Cs2FeCl5 (P4/mmm) / r²SCAN+rVV10 / calculated band gap Eg: 1.4 eV
trigonal FeMn₃Sb₄ (P-3m1, #164), transition: Curie / DFT-PBE / energy of the disordered local moment (DLM) state above the ordered state: 58 meV per spin / ratio of spin-disordered to spin-ordered local moment magnitude: 97 % / change in pressure from ordered to disordered local moments: -0.9 GPa